First-principles data

rutile TiO2, (110) film strained 50% of the way to the lattice of RhO2, space group Cmm2, the ideal rutile cell's axes a ≤ b by DFT-LDA (remark: the same calculation in PBEsol on the r2SCAN+rVV10 structure missed its lab check; its symmetry isn't settled) => optical relative permittivity parallel to a 7.67, bb component of the electronic dielectric tensor 7.67, electronic (ion-clamped) permittivity along c 8.88
Ruddlesden-Popper phase Ba3Zr2O7, stress-free, space group Cmcm, the ideal Ruddlesden-Popper cell's axes a ≤ b by GGA-PBEsol (remark: the same calculation in PBEsol on the r2SCAN+rVV10 structure missed its lab check; functionals give different space groups) => optical relative permittivity parallel to a 4.67, bb component of the electronic dielectric tensor 4.67, electronic (ion-clamped) permittivity along c 4.73
rock-salt CaO, stress-free, space group Fm-3m, pseudocubic axes a ≤ b ≤ c by GGA-PBEsol (remark: the same calculation in PBEsol on the r2SCAN+rVV10 structure missed its lab check) => optical relative permittivity parallel to a 3.86, bb component of the electronic dielectric tensor 3.86, electronic (ion-clamped) permittivity along c 3.86
SrO with the sodium chloride structure, stress-free, space group Fm-3m, pseudocubic axes a ≤ b ≤ c by r2SCAN+rVV10 (remark: not checked against measurements; from finite fields, so perhaps 2-3% low) => optical relative permittivity parallel to a 3.51, bb component of the electronic dielectric tensor 3.51, electronic (ion-clamped) permittivity along c 3.51
Be-substituted rocksalt MgO (2 Be_Mg per 16-f.u. cell), one quasi-random cell, (111) film at 0% biaxial strain, space group Cm, pseudocubic axes a ≤ b ≤ c by PBEsol on r2SCAN+rVV10 geometries (remark: this method missed its lab check) => optical relative permittivity parallel to a 3.18, bb component of the electronic dielectric tensor 3.18, electronic (ion-clamped) permittivity along c 3.20
Be-substituted rocksalt MgO (1 Be_Mg per 16-f.u. cell), (001) film at -2% biaxial strain, space group Cm, pseudocubic axes a ≤ b by GGA-PBEsol (remark: the same calculation in PBEsol on the r2SCAN+rVV10 structure missed its lab check) => optical relative permittivity parallel to a 3.15, bb component of the electronic dielectric tensor 3.15, electronic (ion-clamped) permittivity along c 3.22
NaTaO3 with the perovskite structure, stress-free, space group Pnma, pseudocubic axes a ≤ b ≤ c by PBEsol on r2SCAN+rVV10 geometries (remark: this method missed its lab check) => optical relative permittivity parallel to a 5.30, bb component of the electronic dielectric tensor 5.30, electronic (ion-clamped) permittivity along c 5.28
anatase TiO2 with 1 S for O in 8 formula units, stress-free, space group P1, the ideal anatase cell's axes a ≤ b by PBEsol on r2SCAN+rVV10 geometries (remark: this method missed its lab check; functionals give different space groups) => optical relative permittivity parallel to a 6.90, bb component of the electronic dielectric tensor 7.57, electronic (ion-clamped) permittivity along c 6.77